First-principles data

Within r2SCAN+rVV10, a surface Si atom (bonded to 2 Si, and to O and Mo of the adsorbate; 0.1 Å above the adsorbate-free surface's top heavy atom) beside reacted MoO2Cl2 (split into Cl2HMoO (with H from the slab, on Si) and O (on Si)) on Si(100)-(2×1), with one H on each dimer atom (coverage 0.85 per nm²) (remark: other products may be lower) is found to have a bond distance R(Si–Si) of 2.37 Å, a surface–adsorbate Si–O bond length of 1.65 Å and a surface–adsorbate Si–Mo bond length of 2.54 Å.
A surface Si atom (bonded to Si and 2 Ge, and to O of the adsorbate; level with the adsorbate-free surface's top heavy atom) beside reacted acetylacetone (enol) (turned into C5H9O2 (with H from the slab, on Si)) on Si0.5Ge0.5(100)-(2×1) with the dangling bond of every dimer atom saturated by one H (0.82 nm⁻² coverage) was studied in r2SCAN+rVV10 (remark: one random arrangement of the alloy; other products may be lower), where its bond distance R(Si–Si) equals 2.37 Å, its distance from Si to its nearest bonded Ge neighbour equals 2.40 Å, its d_max(Si–Ge) equals 2.44 Å and its surface–adsorbate Si–O bond length equals 1.66 Å.
Within r2SCAN+rVV10, a surface Si atom (bonded to Si and 4 Ti, and to O and Mo of the adsorbate; 0.1 Å below the adsorbate-free surface's top heavy atom) beside intact adsorbed MoO2Cl2 on clean C54 TiSi2(001) surface (0.64 nm⁻² coverage) (remark: the thin slab distorts; the surface is metastable, as it has a lower form; partly dissociated, with a bond stretched by over 18%; at best metastable, as a reacted form is lower) is found to have a bond distance R(Si–Si) of 2.48 Å, a distance from Si to its nearest bonded Ti neighbour of 2.50 Å, a d_max(Si–Ti) of 2.86 Å, a surface–adsorbate Si–O bond length of 1.75 Å and a surface–adsorbate Si–Mo bond length of 2.35 Å.